Relaxed structures from a DFT study of interstitial O near the interface of SiO2 on Si(001)

They can include metastable forms and reference structures, such as a clean host or a free molecule. Learned potentials proposed many of the starting structures, and made any amorphous part.

A periodic cell (H12O173Si332), relaxed in HSE06:
517
Lattice="12.1738 12.1738 0 -12.1738 12.1738 0 -0.3008 0.1299 29.8115" pbc="T T T"
O 0.973 8.333 0.037
O 0.978 20.504 0.037
O 5.98 6.082 0.136
Si -2.802 11.263 0.133
Si 9.377 11.264 0.133
O 5.986 18.253 0.131
O 3.821 13.547 0.255
O -8.347 13.552 0.252
Si 2.463 8.961 0.433
Si 2.471 21.131 0.419
O -1.741 10.112 0.511
O -1.737 22.286 0.509
Si -9.9 13.1 0.567
Si 2.268 13.097 0.57
Si 4.496 17.731 0.648
Si 4.491 5.563 0.66
Si -4.702 6.625 0.693
Si -0.444 7.685 0.654
Si -5.043 10.571 0.654
Si 7.135 10.572 0.652
Si -6.868 14.091 0.72
Si 5.299 14.087 0.726
Si -4.705 18.797 0.697
Si -0.434 19.858 0.664
Si -0.262 3.911 0.768
Si -0.26 16.087 0.767
Si -2.607 3.294 0.93
Si -2.605 15.468 0.925
O -2.301 12.499 1.027
O 9.877 12.497 1.033
Si -9.842 10.984 1.703
Si 2.326 10.985 1.713
Si 3.525 7.348 1.845
Si 3.528 19.517 1.834
Si -1.259 9.438 1.945
Si 6.122 12.248 1.95
Si -6.051 12.252 1.949
Si -1.256 21.614 1.945
Si 1.123 2.435 1.974
Si -0.068 5.876 2.005
Si -4.962 8.594 1.953
Si 7.213 8.595 1.953
Si 1.122 14.609 1.974
Si -0.063 18.048 2.011
Si -3.754 4.977 2.061
Si -7.344 15.913 2.081
Si 4.827 15.913 2.08
Si -3.754 17.147 2.06
Si -2.51 13.576 2.241
Si 9.665 13.575 2.245
Si 0.521 10.416 3.188
Si -7.993 11.559 3.163
Si 4.181 11.558 3.166
Si 0.526 22.591 3.183
Si 2.929 3.143 3.33
Si 1.771 6.644 3.276
Si -6.843 8.01 3.252
Si 5.333 8.014 3.256
Si -3.128 9.094 3.349
Si 9.048 9.095 3.348
Si 2.927 15.317 3.33
Si 1.778 18.816 3.275
Si -1.919 5.56 3.406
Si -5.526 16.459 3.426
Si 6.646 16.46 3.424
Si -1.919 17.731 3.406
Si -0.584 1.781 3.467
Si -4.363 12.862 3.455
Si 7.808 12.862 3.456
Si -0.586 13.954 3.465
Si 1.13 8.548 4.559
Si -7.419 9.802 4.639
Si 4.756 9.804 4.645
Si -8.623 13.394 4.572
Si 3.552 13.396 4.571
Si 1.132 20.721 4.554
Si -1.294 3.679 4.703
Si 2.369 4.918 4.734
Si -6.18 6.179 4.652
Si 5.996 6.18 4.652
Si -3.728 10.96 4.683
Si 8.445 10.96 4.684
Si -0.046 12.108 4.739
Si -1.293 15.851 4.703
Si 2.371 17.091 4.736
Si -0.045 24.281 4.737
Si -2.518 7.346 4.777
Si -4.966 14.657 4.802
Si 7.205 14.658 4.8
Si -2.519 19.518 4.773
Si 4.205 5.529 6.046
Si -0.647 7.972 6.03
Si 2.934 9.155 5.984
Si -5.578 10.365 6.017
Si 6.597 10.368 6.023
Si -10.39 12.781 6.025
Si 1.787 12.782 6.023
Si -6.839 14.006 6.028
Si 5.333 14.009 6.03
Si 4.206 17.702 6.05
Si -0.647 20.142 6.024
Si 2.933 21.326 5.98
Si -3.107 3.073 6.084
Si 0.523 4.304 6.053
Si -4.373 6.735 6.067
Si -1.911 11.554 6.057
Si 10.263 11.554 6.056
Si -3.104 15.246 6.087
Si 0.524 16.478 6.053
Si -4.372 18.91 6.067
Si 1.141 2.451 7.369
Si -3.747 4.901 7.415
Si -0.074 6.133 7.394
Si 3.568 7.351 7.383
Si -4.972 8.558 7.412
Si 7.204 8.557 7.415
Si -1.295 9.755 7.425
Si -9.817 10.96 7.381
Si 2.359 10.965 7.384
Si -6.186 12.191 7.38
Si 5.985 12.196 7.383
Si -2.501 13.4 7.401
Si 9.667 13.402 7.399
Si 1.148 14.625 7.368
Si -7.398 15.848 7.383
Si 4.775 15.849 7.389
Si -3.743 17.076 7.415
Si -0.073 18.307 7.393
Si 3.567 19.525 7.384
Si -1.297 21.922 7.418
Si -0.683 1.854 8.74
Si -1.906 5.52 8.745
Si 1.752 6.723 8.746
Si -8.002 11.565 8.742
Si 4.171 11.574 8.749
Si -4.348 12.805 8.731
Si 7.822 12.812 8.734
Si -0.672 14.025 8.739
Si -9.219 15.247 8.736
Si 2.954 15.25 8.744
Si -1.903 17.694 8.748
Si 1.751 18.895 8.748
Si 0.526 22.556 8.75
Si -6.786 7.934 8.769
Si 5.387 7.936 8.77
Si -3.135 9.142 8.77
Si 0.531 10.394 8.757
Si -5.574 16.442 8.753
Si 6.599 16.441 8.76
Si -3.132 21.315 8.772
Si -1.283 3.69 10.097
Si 2.366 4.893 10.103
Si -2.546 7.301 10.127
Si 1.118 8.546 10.085
Si -7.391 9.761 10.112
Si 4.782 9.765 10.112
Si -3.738 10.993 10.099
Si 8.431 10.996 10.095
Si -12.264 12.211 10.099
Si -0.073 12.224 10.116
Si -8.619 13.408 10.078
Si 3.558 13.417 10.093
Si -4.941 14.626 10.101
Si 7.228 14.628 10.114
Si -1.269 15.86 10.091
Si 2.366 17.07 10.112
Si -6.189 18.261 10.126
Si 5.983 18.262 10.128
Si -2.541 19.476 10.132
Si 1.118 20.716 10.088
Si -0.706 7.925 11.441
Si 2.941 9.137 11.43
Si -10.443 12.809 11.449
Si -6.785 14.004 11.423
Si 5.386 14.014 11.446
Si -3.102 15.264 11.438
Si 2.943 21.304 11.433
Si -3.115 3.101 11.459
Si 0.559 4.271 11.458
Si 4.165 5.486 11.505
Si -4.364 6.67 11.501
Si -5.566 10.39 11.454
Si 6.606 10.397 11.454
Si -1.911 11.618 11.452
Si 10.251 11.621 11.452
Si 1.744 12.831 11.484
Si 0.559 16.449 11.472
Si 4.166 17.664 11.513
Si -4.363 18.846 11.5
Si -0.701 20.097 11.453
Si 1.158 2.448 12.843
Si -0.051 6.102 12.786
Si 3.522 7.341 12.828
Si -4.989 8.541 12.774
Si 7.179 8.548 12.773
Si -1.337 9.758 12.763
Si -9.852 10.952 12.753
Si 2.331 10.954 12.765
Si -6.181 12.217 12.815
Si 5.989 12.218 12.827
Si -2.496 13.467 12.805
Si 9.673 13.47 12.813
Si -7.377 15.791 12.817
Si 4.802 15.81 12.843
Si -0.049 18.274 12.809
Si 3.526 19.515 12.841
Si -1.35 21.935 12.762
Si -3.736 4.857 12.911
Si 1.18 14.656 12.888
Si -3.711 17.02 12.882
Si -6.805 7.971 14.147
Si 5.356 7.981 14.138
Si -3.187 9.189 14.102
Si 8.978 9.193 14.108
Si 0.507 10.31 14.09
Si -8.041 11.542 14.11
Si 4.136 11.54 14.134
Si -4.344 12.91 14.143
Si 0.493 22.495 14.08
Si -0.687 1.898 14.203
Si -1.826 5.507 14.171
Si 1.721 6.696 14.212
Si 7.82 12.928 14.151
Si -0.69 14.078 14.199
Si -9.155 15.126 14.211
Si -5.572 16.358 14.211
Si -1.835 17.687 14.191
Si 1.729 18.869 14.235
Si 3.046 15.189 14.277
Si 6.572 16.391 14.276
Si -2.456 7.398 15.418
Si -3.808 11.054 15.416
Si 8.37 11.07 15.41
Si -0.115 12.149 15.394
Si -6.169 18.306 15.378
Si -2.49 19.577 15.447
Si -0.105 24.323 15.411
Si 2.436 4.825 15.476
Si -6.2 6.161 15.476
Si -7.408 9.774 15.522
Si 1.041 20.714 15.545
Si -1.265 3.713 15.627
Si 1.072 8.531 15.567
Si 4.772 9.769 15.559
Si -8.595 13.259 15.604
Si 3.583 13.276 15.613
Si -1.26 15.884 15.636
Si 2.497 17.071 15.589
Si -5.028 14.551 15.724
Si 7.137 14.561 15.75
Si -4.234 6.595 16.638
Si 4.361 5.244 16.736
Si -5.743 10.921 16.745
Si -1.898 11.422 16.703
Si 10.275 11.431 16.707
Si -4.28 18.758 16.654
Si -9.346 9.345 16.798
Si 6.452 10.928 16.753
Si -10.402 12.266 16.799
Si 1.753 12.298 16.779
Si -3.296 3.558 16.883
Si 0.676 4.313 16.905
Si -0.916 8.45 16.863
Si 2.832 9.371 16.856
Si -3.305 15.729 16.877
Si 0.683 16.498 16.921
Si -0.934 20.63 16.872
Si -6.646 13.208 16.973
Si 5.522 13.204 16.993
Si 4.303 17.745 16.999
O -3.891 5.068 17.114
O -3.913 17.234 17.115
O -1.433 9.944 17.226
H -7.343 16.087 17.219
O -1.445 22.126 17.237
O -9.852 10.81 17.301
O 2.308 10.85 17.287
O 0.439 5.758 17.614
O 0.388 17.947 17.6
H 4.785 16.516 17.696
O -4.33 7.632 17.892
H -2.143 12.301 17.876
H 10.026 12.314 17.876
O -4.465 19.764 17.925
O 4.16 6.183 18.048
O 1.063 3.318 18.137
O -5.302 10.157 18.142
O 6.938 10.181 18.144
O 3.076 20.587 18.136
O -10.896 12.919 18.206
O 1.232 12.955 18.174
O 1.081 15.533 18.175
O 3.062 8.546 18.263
O -2.949 3.121 18.424
O -0.808 7.833 18.368
O -2.979 15.284 18.419
O -0.844 20.01 18.38
Si 4.149 19.471 18.638
Si -0.442 6.343 18.834
Si -5.148 8.683 18.795
Si 7.03 8.725 18.845
Si -0.485 18.513 18.832
Si 4.108 7.511 18.928
O -6.634 8.072 18.947
Si 1.596 2.087 19.028
O -1.787 5.472 18.963
Si 1.578 14.264 19.035
O -1.823 17.636 18.968
O 5.517 8.254 19.127
Si -7.566 13.503 19.193
Si 4.6 13.472 19.215
O 3.188 14.313 19.248
O -8.968 14.359 19.222
Si -2.5 4.169 19.585
Si -2.542 16.332 19.584
O -7.863 12.02 19.817
O 4.33 11.982 19.839
O 3.721 18.892 20.118
O 0.408 6.35 20.187
O -4.345 8.842 20.183
O 7.891 8.867 20.201
O -6.535 14.282 20.17
O 5.628 14.263 20.185
O 0.377 18.495 20.175
O 0.796 2.011 20.433
O -3.76 4.67 20.435
O 3.689 7.012 20.422
O 0.758 14.172 20.427
O -3.812 16.852 20.411
O -1.407 3.438 20.483
O -1.464 15.589 20.492
H -10.062 11.045 20.631
H 2.158 10.956 20.657
O 6.079 17.923 20.794
O -6.136 17.967 20.841
H 2.399 20.118 21.049
O -3.473 11.163 21.131
O 8.789 11.169 21.134
Si -8.724 11.419 21.08
Si 3.484 11.368 21.107
O -1.59 13.05 21.138
O 10.612 13.086 21.15
O 8.008 13.642 21.091
O -4.168 13.665 21.106
Si -0.619 2.236 21.179
Si -0.66 14.384 21.171
H 2.386 8.014 21.294
Si 4.705 18.542 21.379
Si -4.905 4.934 21.517
Si 4.741 6.459 21.545
Si -4.07 9.713 21.518
Si 8.166 9.738 21.537
Si -5.627 14.216 21.504
Si 6.554 14.195 21.507
Si -4.929 17.13 21.518
Si 0.527 19.131 21.648
Si 0.493 6.973 21.674
O -7.991 10.13 21.722
Si -3.066 12.623 21.662
Si 9.14 12.642 21.664
O 1.698 20.236 21.695
O 1.571 8.16 21.786
O 4.239 10.096 21.77
O -0.938 7.59 22.065
O -5.479 15.717 22.082
O 6.718 15.695 22.08
O -0.854 19.838 22.065
O -7.142 7.716 22.194
O 3.365 12.527 22.232
O -8.821 12.571 22.217
O -5.474 9.826 22.293
O 6.771 9.906 22.323
O 4.012 17.418 22.303
O 4.024 5.312 22.413
O 5.21 7.737 22.395
O -3.007 9.044 22.51
O -2.966 21.222 22.533
O 0.824 5.718 22.642
Si -6.954 9.269 22.596
O -6.312 13.279 22.643
O 0.797 17.881 22.634
O -0.381 2.699 22.709
Si 5.315 9.321 22.682
O 5.869 13.267 22.653
O -0.409 14.843 22.699
O -4.418 5.818 22.781
O -4.4 18.004 22.773
O -2.208 4.594 23.214
Si -1.834 8.23 23.229
Si -7.831 13.343 23.225
Si 4.347 13.326 23.229
O -8.252 14.896 23.199
O 3.904 14.871 23.175
O -2.211 16.754 23.216
Si -1.779 20.415 23.237
O -3.128 12.703 23.278
O 9.054 12.734 23.279
Si 3.887 4.26 23.634
Si 3.883 16.421 23.57
Si -1.162 3.542 23.849
Si -1.171 15.694 23.844
Si -3.242 5.647 23.877
Si -3.227 17.828 23.87
O -2.503 7.055 24.126
O -2.445 19.216 24.103
Si 1.093 5.336 24.178
O -0.92 9.135 24.218
O -7.176 9.426 24.199
Si 1.085 17.496 24.165
O -0.884 21.319 24.243
O 2.455 4.506 24.317
O 5.071 9.507 24.279
O 2.465 16.694 24.272
O -0.853 12.432 24.469
O 11.313 12.428 24.486
Si -2.308 13.114 24.598
Si 9.867 13.131 24.606
O -0.089 4.367 24.727
O -7.923 12.653 24.694
O 4.255 12.655 24.706
O -2.064 14.702 24.747
O -0.078 16.506 24.713
O -7.126 16.716 24.729
O 5.048 16.71 24.661
O -2.047 2.542 24.752
O 1.175 6.688 25.038
O -10.465 12.016 24.975
O 1.714 12.006 24.978
O 1.15 18.845 25.032
O 4.816 7.095 25.196
O 4.806 19.238 25.162
O -3.79 5.093 25.282
O -3.793 17.302 25.28
Si -6.735 8.517 25.469
Si 5.466 8.538 25.521
O -5.112 8.511 25.631
Si -11.937 12.167 25.626
Si 0.236 12.161 25.615
O 7.087 8.493 25.68
Si -0.994 9.374 25.827
Si -9.077 12.293 25.773
Si 3.099 12.289 25.779
Si 4.952 5.652 25.902
O -3.082 12.623 25.905
O 9.08 12.649 25.909
Si 4.947 17.793 25.859
Si -0.974 21.553 25.851
O -2.579 9.424 26.119
O -2.56 21.6 26.133
O -0.238 10.745 26.279
O -0.223 22.927 26.304
Si 1.136 7.385 26.489
O 2.279 8.527 26.541
Si 1.138 19.549 26.482
O 2.276 20.696 26.512
O 0.332 1.317 26.595
O -0.294 8.142 26.627
Si -4.094 9.275 26.64
O 0.328 13.478 26.594
O -0.285 20.312 26.646
Si 8.105 9.279 26.668
O -8.864 11.015 26.732
O 3.317 11.014 26.741
Si -4.425 5.075 26.758
O 3.683 5.272 26.802
O -4.697 10.767 26.831
O 7.492 10.769 26.836
O -9.252 13.576 26.753
O 2.919 13.571 26.759
Si -4.417 17.268 26.763
O 3.685 17.396 26.763
O -5.885 17.935 26.786
O 6.279 17.91 26.75
O -7.353 8.997 26.889
O 4.832 9.002 26.94
Si -3.872 12.109 27.194
Si 8.305 12.117 27.201
O 7.459 15.736 27.221
O -4.705 15.751 27.216
Si -8.849 9.492 27.265
Si 3.329 9.498 27.29
Si -10.601 14.108 27.481
Si 1.566 14.099 27.482
O 1.762 3.555 27.639
O 1.384 6.211 27.597
O 1.755 15.72 27.638
O 1.406 18.377 27.586
Si 2.479 5.017 27.834
O -3.448 5.89 27.765
O -4.873 13.231 27.757
O 7.293 13.222 27.777
Si 2.491 17.174 27.816
O -3.433 18.078 27.767
O -4 8.481 28.041
O -3.972 20.677 28.078
O -2.841 11.739 28.381
O 9.343 11.748 28.383
Si -4.874 14.701 28.422
Si 7.292 14.695 28.434
Si -3.433 7.16 28.803
Si -3.423 19.336 28.819
O -9.161 9.399 28.852
O 3.011 9.415 28.875
O -10.884 13.397 28.909
O 1.283 13.39 28.912
H -0.169 4.272 29.168
H -6.132 10.487 29.225
H 6.046 10.488 29.223
H -0.164 16.45 29.169
O 3.156 5.175 29.299
O -1.908 7.427 29.345
O -6.266 14.767 29.262
O 5.899 14.766 29.27
O 3.18 17.34 29.274
O -3.607 14.991 29.374
O 8.56 14.989 29.383
O -1.898 19.591 29.36
